Computed values

According to r2SCAN meta-GGA, a He_i[0] center in YPdAs (P4/nmm, No. 129) (relative to the pure elements, supercell of 24 atoms) has a formation energy of 1.70 eV. At the r2SCAN meta-GGA level, Ag substituting for Ti in Hf3Ti2C5 (C2/m) (1 in 6) shows an a of 5.596 Å, a cell parameter along the b axis of 16.02 Å, a c-axis lattice parameter of 3.213 Å, a mean dopant-site bond length (CN = 6) of 2.400 Å and a relative variation of the volume per atom of 1.512 %.